Calculated properties

Sc2HfRh3 [P4/mmm] / r2SCAN / distance between the nearest hafnium and rhodium atoms: 2.77 Å / distance between the nearest scandium and rhodium atoms: 2.78 Å